DFT results

[PBEsol+DMFT] FeNi4Pd2Pt (No. 47): largest long-lived d-shell local moment in the paramagnetic state = 2.751 μB, maximum equal-time d-shell moment = 2.910 μB
[PBEsol+DMFT] Ni2Rh3 (No. 139): largest long-lived d-shell local moment in the paramagnetic state = 0.211 μB, maximum equal-time d-shell moment = 1.304 μB
[PBEsol+DMFT] Co7Al (Fm-3m), Rh substituting for Co (next to 12 Co), 1 in 28: largest long-lived d-shell local moment in the paramagnetic state = 0.705 μB, maximum equal-time d-shell moment = 1.617 μB
[PBEsol+DMFT] NbNi2 (I4/mmm), (001) surface, 11.7 Å film: largest long-lived d-shell local moment in the paramagnetic state = 0.133 μB, maximum equal-time d-shell moment = 1.771 μB, mass enhancement factor = 1.293
[PBEsol+DMFT] Co2Se3Ti (No. 11), neutral titanium vacancy defect (VTi), 24-atom cell: largest long-lived d-shell local moment in the paramagnetic state = 1.550 μB, maximum equal-time d-shell moment = 1.868 μB
[PBEsol+DMFT] TiIr2 (Cmmm): largest long-lived d-shell local moment in the paramagnetic state = 0.055 μB, maximum equal-time d-shell moment = 1.564 μB, mass enhancement factor = 1.033
[PBEsol+DMFT] Mo3V (No. 225), chromium dopant on a vanadium site (Cr_V), 1 in 8: largest long-lived d-shell local moment in the paramagnetic state = 0.156 μB, maximum equal-time d-shell moment = 1.996 μB
[PBEsol+DMFT] Be3Cr4Ru8Sn (No. 221): largest long-lived d-shell local moment in the paramagnetic state = 1.011 μB, maximum equal-time d-shell moment = 2.175 μB, mass enhancement factor = 1.753
[PBEsol+DMFT] Ir3O8Ru (No. 148), neutral ruthenium antisite on the iridium site (RuIr), 24-atom cell: largest long-lived d-shell local moment in the paramagnetic state = 0.432 μB, maximum equal-time d-shell moment = 1.561 μB
[PBEsol+DMFT] In3MnPt12 (No. 123), aluminum dopant on an indium site (AlIn) (site 1 of 2), 1 in 6: largest long-lived d-shell local moment in the paramagnetic state = 3.907 μB, maximum equal-time d-shell moment = 4.016 μB
[PBEsol+DMFT] Heusler Cu2InMn: largest long-lived d-shell local moment in the paramagnetic state = 3.573 μB, maximum equal-time d-shell moment = 3.695 μB
[PBEsol+DMFT] CoHf6Se2 (No. 157), tellurium dopant on a selenium site (TeSe), 1 in 6: largest long-lived d-shell local moment in the paramagnetic state = 0.098 μB, maximum equal-time d-shell moment = 1.439 μB
[PBEsol+DMFT] F6MgMn2(0001) surface (No. 148), 20.3 Å film: largest long-lived d-shell local moment in the paramagnetic state = 4.932 μB, maximum equal-time d-shell moment = 4.939 μB
[PBEsol+DMFT] CO5Ti4(100) surface (No. 12), 6.1 Å film: largest long-lived d-shell local moment in the paramagnetic state = 0.082 μB, maximum equal-time d-shell moment = 1.377 μB, mass enhancement factor = 1.175
[PBEsol+DMFT] CuFePdPt (No. 119): largest long-lived d-shell local moment in the paramagnetic state = 2.879 μB, maximum equal-time d-shell moment = 3.010 μB
[PBEsol+DMFT] cubic Laves phase Co2Y, strontium dopant on an yttrium site (SrY), 25% Sr: largest long-lived d-shell local moment in the paramagnetic state = 0.443 μB, maximum equal-time d-shell moment = 1.495 μB